{"compound": "α-cristobalite SiO2(101) with 4.9 single silanols per nm²", "system": "surface O atom (bonded to Si, and to Si of the adsorbate; 0.4 Å below the adsorbate-free surface's top heavy atom) beside the adsorbed product of the step Si-O-H* + HfCl4 → Si-O-HfCl3* + HCl (earlier: SiCl4 binds at O-H and loses Cl as HCl, then H2O replaces the grafted group's Cl with OH, releasing HCl (three times)), coverage 0.61 per nm²", "method": "PBEsol ΔSCF on r²SCAN+rVV10 geometries", "remark": "its lab check passed, but had no case like this; the product may have lower forms", "oxygen 1s ionisation energy referred to the adsorbate-free surface's vacuum level after calibration against a single measured line [eV]": 537.81, "O 1s binding energy shift relative to the substrate peak [eV]": -0.13}
{"compound": "hydroxylated monoclinic HfO2(-111), with 2.3 terminal OH and 2.3 bridging OH per nm²", "system": "surface O atom (bonded to 2 Hf, and to Zr of the adsorbate; 0.6 Å below the adsorbate-free surface's top heavy atom) beside the adsorbed product of the step O-H* + ZrCl4 → O-ZrCl3* + HCl, coverage 0.76 per nm²", "method": "HSE06 ΔSCF on r²SCAN+rVV10 geometries", "remark": "its lab check passed, but had no case like this; the product may have lower forms", "oxygen 1s ionisation energy referred to the adsorbate-free surface's vacuum level after calibration against a single measured line [eV]": 535.08, "O 1s binding energy shift relative to the substrate peak [eV]": -0.11}
{"compound": "hydroxylated α-Al2O3(0001), with 15.3 bridging OH per nm²", "system": "surface O atom (bonded to 2 H and 2 Al; donating 2 H bonds to O; level with the adsorbate-free surface's top heavy atom) beside intact adsorbed CF3COOH, coverage 0.73 per nm²", "method": "r²SCAN ΔSCF on r²SCAN+rVV10 geometries", "remark": "its lab check passed, but had no case like this; partly dissociated, with a bond stretched by over 18%", "oxygen 1s ionisation energy referred to the adsorbate-free surface's vacuum level after calibration against a single measured line [eV]": 536.61, "O 1s binding energy shift relative to the substrate peak [eV]": 2.37, "O 1s BE shift from the substrate line (initial-state part only) [eV]": 1.71, "relaxation contribution to the O 1s chemical shift with respect to the substrate peak [eV]": 0.66}